[CCSD(T)//ωB97X-D3(BJ)] gas-phase dissociative ionization e⁻ + Ge(OMe)3 → Ge(OMe)2 + OCH3⁺ (rearranged) + 2 e⁻ (remark: not checked against measurements): thermochemical threshold energy at 0 K = 8.69 eV
[transition-state theory on rev-vdW-DF2//r2SCAN+rVV10] amorphous WO3 with 4.1 OH/nm² (model of the native oxide on W), reaction O-H* + MoO2Cl2 → O-MoO2Cl* + HCl at a full inhibitor layer of bis(dimethylamino)dimethylsilane (bound by SiMe2(NMe2)2 + 2 H* → SiC4H13N* + C2H7N; 2.0 per nm²), less one molecule per cell,, supercell area 1.46 nm², p_gas = 10 Pa (remark: not checked against measurements; from a constrained structure, not a true saddle; one patch of a glass that a learned potential made; with estimated vibrations): Arrhenius activation energy of the reaction from the adsorbed state (400 °C) = 0.47 eV, log10 of the rate constant of the reaction from the adsorbed state in s⁻¹ (400 °C) = 9.7, log10 of the reverse rate constant in s⁻¹ (400 °C) = 10.4, log10 of the reaction probability per collision (400 °C) = -0.3